DFT-PBEsol gives the band of the Si-O stretch of OH bonded to Hf and Si (one mode per cell) at the reacting site before the step O-HfCl3* + H2O2 → O-HfCl2(OOH)* + HCl (earlier: HfCl4 binds at O-H and loses Cl as HCl) on hydroxylated (101) face of α-cristobalite SiO2 with 4.9 OH nm⁻² present as single silanols (cell area 1.6 nm²) (remark: such values missed their lab check in r2SCAN+rVV10; less sure, as it couples to atoms that were held) a harmonic wavenumber of 807 cm-1.

r2SCAN+rVV10 gives the band of the bend of CH bonded to two C and Ru (mixed with the C-C stretch of CH bonded to two C and Ru; the 2nd highest in wavenumber of 6 such; one mode per cell) at the reacting site after the step Ru(EtCp)2 → C14H17Ru* + H* (Ru(EtCp)2 dissociates at a C-H bond of an ethyl's CH3) on iridium(111) carrying a quarter monolayer of oxygen in fcc hollows, (2×2) (cell area 1.0 nm²) (remark: such values missed their lab check in r2SCAN+rVV10; the product may have lower forms) a harmonic wavenumber of 1414 cm-1.

HSE06 at r2SCAN's lattice gives B incorporated on the Ga sublattice next to Cu incorporated on the Ga sublattice in gallium arsenide (charge -2, Cs symmetry, local vibrational mode: the 3rd highest of 3) a harmonic wavenumber (64-site cell, one k-point) of 477 cm-1.

r2SCAN+rVV10 predicts that a gain peak (mostly the N-H stretch of weakly hydrogen-bonded NH bonded to two Si; the 3rd highest in wavenumber of 3 such) in the infrared difference spectrum (after less before, reacting groups only, field normal to the surface, 20 cm-1 line width) of the step N-H* + HfCl4 → N-HfCl3* + HCl on (10-10) surface of β-Si3N4 bearing 4.5 NH2 and 4.5 NH per square nanometer (cell area 1.3 nm²) (remark: such values missed their lab check in r2SCAN+rVV10; the product may have lower forms) has a harmonic wavenumber of 3470 cm-1.

r2SCAN+rVV10 gives the band of the symmetric Si-Cl stretch of Cl bonded to Si (mixed with the Si-Si stretch of Si bonded to three Cl and Si; the highest in wavenumber of 3 such; one mode per cell) at the reacting site after the step O-H* + Si2Cl6 → O-Si(SiCl3)Cl2* + HCl (SiCl3 = trichlorosilyl) on OH-terminated amorphous InGaZnO4 (6.9 OH nm⁻²) (cell area 1.2 nm²) (remark: such values missed their lab check in r2SCAN+rVV10; one small patch, and a learned potential made the glass; the product may have lower forms) a harmonic wavenumber of 610 cm-1 and a harmonic wavenumber with D in place of H of 610 cm-1.

DFT-PBEsol predicts that the band of the Si-N stretch of N bonded to two C, Hf and Si (mixed with the symmetric Si-C stretch of CH3 bonded to Si; symmetric N-C stretch of CH3 bonded to N; one mode per cell) at the reacting site after the step SiMe2(NMe2)2 → SiMe2(NMe2)* + NMe2* on bare m-HfO2(-111) (cell area 1.3 nm²) (remark: such values missed their lab check in r2SCAN+rVV10; the product may have lower forms) has a harmonic wavenumber of 589 cm-1.

DFT-r2SCAN predicts that Hf on La's site next to interstitial H in hexagonal La2O3 in P-3m1 (charge 0, at a 4-fold site of O, Cs symmetry, local vibrational mode: the highest of 5) has a harmonic wavenumber of 1083 cm-1, a harmonic wavenumber (70-site cell, one k-point) of 1082 cm-1 and a harmonic wavenumber (D in place of the defect's H) of 781 cm-1.

RPBE at r2SCAN's lattice gives B incorporated on the Si sublattice next to Sc incorporated on the Si sublattice in 4H-silicon carbide (4H polytype, charge -1, Cs symmetry, local vibrational mode: the highest of 4, in a phonon gap) (remark: its lab check passed, but had no case like this) a harmonic wavenumber of 720 cm-1.